Crystal  Space group  Theory  Result
P2S3 (diphosphorus trisulfide)  Pnma, No. 62  HSE06+D3  V/N 18.9 A^3/atom
Ca6SnO8  Fm-3m, No. 225  r2SCANh  total (electronic + ionic) dielectric constant 10.6